{"formula": "BaCr2Sb2S", "sg": "P4/mmm", "xc": "PET-OMat-S (machine-learned potential)", "E_form [eV/atom]": -0.5}
{"formula": "ordered PdIn₀.₅Al₁.₅", "sg": "Fmm2, No. 42", "xc": "PET-OMat-S (machine-learned potential)", "E_form [eV/atom]": -0.5}
{"formula": "GeHf₅N₈", "sg": "Pm, No. 6", "xc": "rev-vdW-DF2", "remark": "doubtful: it includes the strain energy of another functional's geometry", "E_form [eV/atom]": -1.5}
{"formula": "LiAgS₂ (lithium silver sulfide)", "sg": "Pnnm, No. 58", "xc": "optB86b-vdW", "remark": "doubtful: it includes the strain energy of another functional's geometry", "E_form [eV/atom]": -0.5}
{"formula": "BaMgF2Br2", "sg": "Cm", "xc": "PET-MAD-S 1.6 (machine-learned potential)", "E_form [eV/atom]": -3.1}
{"formula": "Cs₂LiInI₆ (cesium lithium indium iodide)", "sg": "P4/mmm, No. 123", "xc": "MACE-MPA-0 (machine-learned potential)", "E_form [eV/atom]": -1.2}
{"formula": "Li₂LuInO₄ (lithium lutetium indium oxide)", "sg": "I4̄m2, No. 119", "xc": "DFT (PBE)", "E_form [eV/atom]": -2.4}
{"formula": "Ge₂C", "sg": "Imma, No. 74", "xc": "DFT (LDA)", "E_form [eV/atom]": 0.6}
{"formula": "InLiO (indium lithium oxide)", "sg": "P4/mmm, No. 123", "xc": "DFT (r2SCAN)", "remark": "doubtful: it includes the strain energy of another functional's geometry", "E_form [eV/atom]": -1.3}
{"formula": "PtMoSe₂Te₂", "sg": "P3m1, No. 156", "xc": "DFT (PBE)", "remark": "doubtful: it includes the strain energy of another functional's geometry", "E_form [eV/atom]": -0.2}
{"formula": "RuCoSi₄ (ruthenium cobalt silicide)", "sg": "R3̄m, No. 166", "xc": "DFT (PBEsol)", "E_form [eV/atom]": -0.5}
{"formula": "Pb2ZrTiO6", "sg": "R3m", "xc": "DFT (r2SCAN)", "remark": "doubtful: it includes the strain energy of another functional's geometry", "E_form [eV/atom]": -2.7}
{"formula": "In₆Se₅S", "sg": "Cm, No. 8", "xc": "r2SCAN+D4", "remark": "doubtful: it includes the strain energy of another functional's geometry", "E_form [eV/atom]": -0.7}
{"formula": "CoFe₇B₄ (cobalt iron boride)", "sg": "Cmm2, No. 35", "xc": "revPBE", "remark": "doubtful: it includes the strain energy of another functional's geometry", "E_form [eV/atom]": -0.3}
{"formula": "Co₆TiGe₃Si₃", "sg": "P3m1, No. 156", "xc": "DFT (LDA)", "remark": "doubtful: it includes the strain energy of another functional's geometry", "E_form [eV/atom]": -0.5}
{"formula": "InSb₃Se₆", "sg": "R3m, No. 160", "xc": "PBE+D3(BJ)", "E_form [eV/atom]": -0.3}